[PBEsol] WPO5 in Pnma, +2% uniaxial strain along [010] (remark: doubtful): density of states within about 0.4 eV of the Fermi level = 0.360 states/eV per atom
[r2SCAN] orthorhombic TaReSi in Ima2, under biaxial strain of +0.5% in the (100) plane: density of states within about 0.4 eV of the Fermi level = 0.419 states/eV per atom, energy relative to the unstrained cell = 0.913 meV/atom, mean in-plane stress, positive in tension = 1.779 GPa
[r2SCAN] monoclinic TiTaCo2Si2 in P2_1/m: density of states within about 0.4 eV of the Fermi level = 0.601 states/eV per atom
[vdW-DF-C09] SbVS4 in P63/mmc: density of states within about 0.4 eV of the Fermi level = 0.586 states/eV per atom, spin polarisation near the Fermi level = 37.58 %, largest spin moment on one atom = 1.024 μB
[PBE+D3(BJ)] trigonal SnPt3SSe7 in P3m1, under biaxial strain of +0.8% in the (0001) plane: density of states within about 0.4 eV of the Fermi level = 0.218 states/eV per atom, energy relative to the unstrained cell = 1.373 meV/atom, mean in-plane stress, positive in tension = 1.285 GPa
[PBE] orthorhombic nickel sulphide (NiS) in Cmc2_1: density of states within about 0.4 eV of the Fermi level = 1.067 states/eV per atom
[PBE] trigonal Ta2NbTiN4 in P3m1: density of states within about 0.4 eV of the Fermi level = 0.307 states/eV per atom
[SCAN] hexagonal TiNbAlC in P-6m2, ordering with P-6m2 symmetry, 0% of pairs unlike: density of states within about 0.4 eV of the Fermi level = 0.340 states/eV per atom
[rev-vdW-DF2] Mo4Se3Te5 in Pm, at 2 GPa (remark: doubtful: the average over energy may be far from the value at the Fermi level itself, and can even change the other way): density of states within about 0.4 eV of the Fermi level = 0.347 states/eV per atom
[PBEsol] rhombohedral NbMoAl10 in R-3, under uniaxial strain of -1% in the [0001] direction: density of states within about 0.4 eV of the Fermi level = 0.216 states/eV per atom, energy relative to the unstrained cell = 1.226 meV/atom, uniaxial stress, positive in tension = -2.499 GPa
[PBE] monoclinic ordered NiPtGe0.5Si1.5 in Pm, under 5 GPa: density of states within about 0.4 eV of the Fermi level = 0.288 states/eV per atom
[vdW-DF-cx] hexagonal VTaSe4 in P-6m2, magnetic moments reversed on every other (0001) plane: density of states within about 0.4 eV of the Fermi level = 0.562 states/eV per atom, largest spin moment on one atom = 0.889 μB
[LDA] monoclinic RuIr3O8 in C2/m, [001], [100] shear strain component = +4.5%: density of states within about 0.4 eV of the Fermi level = 0.453 states/eV per atom, energy relative to the unstrained cell = 15.99 meV/atom, shear stress = 11.11 GPa
[PBE+D3(BJ)] monoclinic ordered Hf0.75Zr0.25Se0.75S0.25Te in Cm, under uniaxial strain of +0.8% in the [010] direction: density of states within about 0.4 eV of the Fermi level = 0.218 states/eV per atom, energy relative to the unstrained cell = 0.316 meV/atom, uniaxial stress, positive in tension = 0.594 GPa
[PBEsol] Fe2SnSi in P-6m2: density of states within about 0.4 eV of the Fermi level = 0.769 states/eV per atom, spin polarisation near the Fermi level = -52.06 %, largest spin moment on one atom = 1.486 μB
[PBE+D3(BJ)] trigonal ordered NbWS3.5Se0.5 in P3m1, under uniaxial strain of -3% in the [1-100] direction: density of states within about 0.4 eV of the Fermi level = 0.367 states/eV per atom, energy relative to the unstrained cell = 10.14 meV/atom, uniaxial stress, positive in tension = -5.827 GPa